DFT results

| compound | symmetry | system | theory | remark | result |
|---|---|---|---|---|---|
| wurtzite gallium(III) nitride | P6_3mc | zinc–manganese complex (Zn_Ga–Mn_Ga), charge -1, spin 2, about Cs symmetry, nucleus: N with 1 Mn at 1.89 Å, 2 Ga at 1.91 Å and 1 Zn at 2.09 Å, 1.89 Å from the atom with the most spin | r²SCAN on HSE06 geometries | in a test radical the isotropic part was over 25% off the all-electron value | ¹⁴N Fermi contact hyperfine constant -0.18 MHz; axial part b of the ¹⁴N hyperfine interaction (A∥ = a_iso + 2b) -1.84 MHz |
| cubic yttrium(III) oxide | Ia-3 | nitrogen–germanium complex (N_O–Ge_Y), charge -1, spin 1/2, on the Y site with 6 O at a mean 2.28 Å, about C1 symmetry, nucleus: N with 1 Ge at 1.82 Å and 3 Y at 2.30 to 2.41 Å, part of the defect, 1.82 Å from the atom with the most spin | HSE06 | this charge is never the stable one | ¹⁴N Fermi contact hyperfine constant 24.2 MHz; axial part b of the ¹⁴N hyperfine interaction (A∥ = a_iso + 2b) 8.31 MHz; e²Qq/h (¹⁴N) 2.21 MHz; quadrupole asymmetry parameter 0.51; Voronoi atomic spin population ρ 0.159 electrons; local s-channel spin population (PAW-sphere projection) 0.010 electrons |